DFT results

At the r2SCAN level, CuAgZr₂ (#99) shows a formation energy from the elements of -0.1 eV atom⁻¹.
According to HSE12, Bi₃Al₃Cd₂ZnTe₃ (#8) has a theoretical VBM–CBM gap of 0.9 eV.
At the PET-OMat-S+D3(BJ) (machine-learned potential) level, Hf₃Se₂S₃Te (#1) shows a formation energy from the elements of -1.4 eV atom⁻¹.
At the PET-OMat-S (machine-learned potential) level, PdPt₄MgSb (#123) shows a single-crystal elastic constant C44 of 66.65 GPa, an isotropic Poisson ratio (VRH) of 0.327, an isotropic aggregate VP of 4.129 km s⁻¹, a transverse acoustic velocity vT in polycrystalline form of 2.093 km s⁻¹ and a Debye temperature from elastic constants of 269.9 K.
At the r2SCAN level, YMg₂ (#139) shows an electronic density of states near the Fermi level (within about 0.2 eV) of 0.805 states/eV per atom, a mean Fermi velocity ⟨vF⟩ of 4.721 10⁵ m/s, a VRH shear modulus G of 22.26 GPa, a Young's modulus (Voigt–Reuss–Hill average) of 56.67 GPa, a single-crystal elastic constant C11 of 62.46 GPa and a single-crystal elastic constant C12 of 21.74 GPa.
According to HSE06, PdLaSi (#109) (uniaxially strained by +2.25% along [110]) has a theoretical VBM–CBM gap of 0.0 eV.
At the M06-SX level, GaInSc₂N₄ (#99) shows a theoretical direct gap Eg,dir of 1.912 eV.
At the PET-OMat-S (machine-learned potential) level, Al₂ScInSb₄ (#82) shows a bulk modulus of 43 GPa.
According to PET-OMat-S (machine-learned potential), Ag₂Pd₃Mg (#164) has a formation energy from the elements of -0.3 eV atom⁻¹.
At the MACE-MPA-0 (machine-learned potential) level, In₂ZrHf₃C₂ (#156) shows a lowest optical phonon frequency at Γ (imaginary shown as negative) of 49.33 cm^-1.
At the r2SCAN level, Ga₃InN₄ (#115) (uniaxially strained by +1.5% along [100]) shows a c-axis lattice parameter of 9.230 angstrom, a volumetric mass density of 6.319 g/cc, a mean nearest-neighbour (NN) spacing of 1.987 angstrom, a min. N–1NN distance of 1.962 angstrom, a maximum first-shell bond length around nitrogen of 2.139 angstrom and an average strain perpendicular to the loading direction of -0.406 %.
At the HSE06 level, Ta₂AsP (#8) shows a theoretical VBM–CBM gap of 0.0 eV.